Simulation summary

The reaction BH3(g) → BH2* + H* (dissociative adsorption) at neighbouring atoms of two dimers in one row (bare Si and bare Si) on bare Si(001)-2×1 surface (periodic surface cell, 2.36 nm²) was studied in r²SCAN+rVV10 (remark: the saddle covers only a later part of the step), where its TS distance between the B and Si atoms that become bonded equals 2.06 Å, its TS distance between the H and Si atoms that become bonded equals 1.59 Å, its R(B-H) in the transition-state geometry, bond broken equals 1.71 Å and its lower bound on the imaginary frequency of the transition state equals 293 cm^-1.